HSE06+D3 gives Ti2Br3ClI2 in Pm (+1.5% shear strain between [001] and [010]) an average nearest-neighbour interatomic distance of 2.539 Å, a shortest I nearest-neighbour distance of 2.715 Å and a longest I–X distance (X = first-shell neighbor) of 2.827 Å. Measurements on ZnS (phase not stated) find a band gap of 3.54 eV (300 K, direct). DSH predicts that 9R-zinc sulfide has a calculated band gap E_g of 3.94 eV. HSE06 gives BaIrGeO₆ in No. 149 (under biaxial strain of +1% in the (0001) plane) a magnetization M of 0.33 μB per atom. LDA predicts that HfTi₂N₃ in No. 11 has a mean atomic volume of 9.9 A^3/atom. HSE06 gives Ba₄Sr₃MgGe₄ in No. 6 a mean atomic volume of 34.7 A^3/atom. r²SCAN predicts that a nanosheet of ScGeBiTe₄ (both in-plane lattice constants changed by +3%) has a reciprocal of the direction-averaged inverse hole effective mass of 0.654 m₀, an E_strained − E_unstrained of 12.90 meV atom⁻¹ and an average in-plane stress (tensile positive) of 3.005 N/m. PBEsol predicts that alpha-manganese sulfate has a lowest q = 0 optical phonon frequency ν_opt (minus sign if imaginary) of 91.24 cm^-1. MACE-MPA-0 (machine-learned potential) predicts that VMnFeZn in No. 216 (remark: without LO-TO splitting) has a maximum zone-center phonon frequency (no LO-TO splitting) of 241 cm^-1. optB88-vdW predicts that Sc₄SiPS₂ in No. 66 (remark: doubtful: it includes the strain energy of another functional's geometry) has a formation enthalpy of -1.74 eV atom⁻¹. vdW-DF-C09 predicts that IBrCl₂ in No. 2 has a formation enthalpy of -0.61 eV atom⁻¹. rMS-RPBEl gives CuSb in No. 11 (at a pressure of 8 GPa) a near-Fermi-level density of states (DOS, window half-width ≈ 0.2 eV) of 0.376 states/eV per atom and a mean magnitude of the group velocity on the Fermi surface of 10.26 10⁵ m/s. r²SCAN predicts that LaCoGe in No. 129 (ferromagnetic) (remark: doubtful: it relaxed to a cell whose proportions differ from the given one's by over 8%) has a formation enthalpy of -0.60 eV atom⁻¹. LDA gives C₆H₉N₃S₂ in No. 4 a calculated band gap E_g of 1.77 eV. LDA gives Hg5SnSe4Te2 in Pmm2 a near-Fermi-level density of states (DOS, window half-width ≈ 0.4 eV) of 0.453 states/eV per atom. MS2 predicts that IrBiO₄ in No. 15 (remark: doubtful: it includes the strain energy of another functional's geometry) has a formation enthalpy of -0.99 eV atom⁻¹. PBEsol gives K₂TaAlO₆ in No. 123 (67% unlike-species pairs, P4/mmm ordering) a near-Fermi-level density of states (DOS, window half-width ≈ 0.4 eV) of 0.654 states/eV per atom and an energy per atom referenced to the Fm-3m atomic arrangement of 18.05 meV atom⁻¹.